DFT results

HfTiPt2Se8 [C2]; DFT-PBEsol (remark: doubtful: the gap is so narrow that the bands may be inverted); average electron effective mass: 0.40 m0
ScInGa2N4 [C2/m], Si substituting for Ga, 1 in 8; DFT (r2SCAN); substitution energy: 0.8 eV
(11-20) RbGeO₆I surface [#149], 5.1 Å film; hybrid DFT (HSE06); ionization potential: 7.0 eV
r-TiAl₂, Mo atom occupying an Al lattice site (Mo_Al) (next to 8 Al and 4 Ti), 1 in 16; HLE17; average DOS within approximately ±0.4 eV of the Fermi level: 0.535 states/eV per atom
D019 MoIr₃, Mn atom occupying an Ir lattice site (Mn_Ir), 1 in 18; DFT (r2SCAN); average DOS within approximately ±0.4 eV of the Fermi level: 0.553 states/eV per atom
Mn6Rh5Pd [Cmmm]; DFT-PBEsol; formation enthalpy: -0.1 eV atom⁻¹
Y2NiPdAs2 [Pmc21]; MS0 (remark: doubtful); average DOS within approximately ±0.4 eV of the Fermi level: 0.379 states/eV per atom
(1 1 0) YZrN₂ surface [#123], 9.4 Å film; hybrid DFT (HSE06) (remark: doubtful: it includes the strain energy of another functional's geometry); surface energy: 1.2 J m⁻²
SnNi₂S₃ [#164]; DFT-PBEsol; bulk modulus K: 70 GPa
CuNb2O6 [P-1], (100) surface, 7.3 Å film; DFT (r2SCAN) (remark: not the ground state); magnetic moment per atom: 0.1 μ_B/atom
Cd7SnS2Se6 [Cm], neutral Cd vacancy (site 6 of 7), 32-atom cell, from the pure elements; hybrid DFT (HSE06) (remark: doubtful: it includes the strain energy of another functional's geometry); formation enthalpy: 1.6 eV
(1 1 0) RhPt₂Al₃ surface [#123], 10.3 Å film; r2SCAN+SOC; vacuum work function: 4.9 eV
NbRh [#123], Mo atom occupying a Rh lattice site (Mo_Rh), 1 in 16; DFT-PBEsol (remark: doubtful); substitution energy: 1.7 eV
Pd3Ag2Sn [Cmmm]; DFT-PBEsol (remark: without LO-TO splitting); highest optical phonon frequency at Γ: 197 cm^-1
Y2AuZn5 [P21/m], Al substituting for Zn (6-fold site), 1 in 20; DFT (r2SCAN); substitution energy: -0.1 eV
SrN₆ [#70], neutral O in an interstitial position (Oᵢ), 56-atom cell, N-rich; hybrid DFT (HSE06); formation enthalpy: 0.9 eV